Computed values

a C dangling bond (backed by three Si) near the interface of SiO2 on the polar faces of 4H-SiC (model 3), 0.7 Å into the 4H-SiC from interface 2, the C face, (000-1), of 4H-SiC against SiO2, total charge 0, reaction: C• + H2 → C-H + H; HISS + transition-state theory with a kT/h prefactor (remark: one path at one site in one model; the same calculation in HSE06 missed its lab check); log10 kf (kf in s⁻¹, ZPE-corrected) at 125 °C 9.6; log10 kf (kf in s⁻¹, ZPE-corrected) at 400 °C 11.2; common logarithm of the zero-point-corrected back-reaction rate in s⁻¹ at 125 °C 9.8; common logarithm of the zero-point-corrected back-reaction rate in s⁻¹ at 400 °C 11.3
N dangling bond with two Si back-bond partners near the nitrided SiO2 on Si0.75Ge0.25(110) interface, the Si0.75Ge0.25 strained to Si, 0.3 Å into the amorphous SiO2 from interface 2, total charge 0, reaction: N-H + H′2 → N-H′ + HH′; RPBE + transition-state theory with a kT/h prefactor (remark: one path at one site in one model; the same calculation in HSE06 missed its lab check); log10 kf (kf in s⁻¹, ZPE-corrected) at 125 °C -26.7; log10 kf (kf in s⁻¹, ZPE-corrected) at 400 °C -10.3; common logarithm of the zero-point-corrected back-reaction rate in s⁻¹ at 125 °C -26.5; common logarithm of the zero-point-corrected back-reaction rate in s⁻¹ at 400 °C -10.2
a Si dangling bond (backed by three Si) near the interface of SiO2 on Si(001) (model 3), 0.8 Å into the Si from interface 2, total charge 0, reaction: Si• + H2O → Si-OH + H; r²SCAN + transition-state theory with a kT/h prefactor (remark: one path at one site in one model; the bonds that change differ from those named; the released atom ends up bonded, not free; an end point may not be fully relaxed; the reactants have a lower arrangement; not checked against measurements); log10 kf (kf in s⁻¹, ZPE-corrected) at 125 °C 4.6; log10 kf (kf in s⁻¹, ZPE-corrected) at 400 °C 8.3
near-interface Si-O bond (regular, non-defective) in the SiO2/Si0.5Ge0.5(001) stack, Si0.5Ge0.5 strained to Si, 0.8 Å into the amorphous SiO2 from interface 1, total charge 0, reaction: Si-O + HF → Si-F + H-O; r²SCAN + transition-state theory with a kT/h prefactor (remark: one path at one site in one model; an end point may not be fully relaxed; not checked against measurements); log10 kf (kf in s⁻¹, ZPE-corrected) at 125 °C -7.8; log10 kf (kf in s⁻¹, ZPE-corrected) at 400 °C 0.9; common logarithm of the zero-point-corrected back-reaction rate in s⁻¹ at 125 °C 9.0; common logarithm of the zero-point-corrected back-reaction rate in s⁻¹ at 400 °C 10.8
threefold-coordinated Si atom bonded to two Si and one O, close to the HfSiO4/Si(001) interface, 0.6 Å into the Si from interface 2, the lower (001) face of Si against HfSiO4, total charge 0, reaction: Si-H + H2O → Si-OH + H2; HISS + transition-state theory with a kT/h prefactor (remark: one path at one site in one model; not checked against measurements); log10 kf (kf in s⁻¹, ZPE-corrected) at 125 °C -6.5; log10 kf (kf in s⁻¹, ZPE-corrected) at 400 °C 1.7; common logarithm of the zero-point-corrected back-reaction rate in s⁻¹ at 125 °C -4.8; common logarithm of the zero-point-corrected back-reaction rate in s⁻¹ at 400 °C 2.7
unsaturated bond on a Si atom bonded to three other Si atoms, close to the interface of Al2O3 on Si(001), 0.5 Å into the Si from interface 2, the lower (001) face of Si against Al2O3, total charge 0, reaction: Si-F + H2O → Si-OH + HF; HISS + transition-state theory with a kT/h prefactor (remark: one path at one site in one model; an end point may not be fully relaxed; more than one step, with one saddle converged; not checked against measurements); log10 kf (kf in s⁻¹, ZPE-corrected) at 125 °C -5.9; log10 kf (kf in s⁻¹, ZPE-corrected) at 400 °C 2.0